Computed values

DFT (r2SCAN) run on KGeTaO₅ (C2/c) finished: mean distance from the K site to its 7 nearest neighbours = 2.655 Å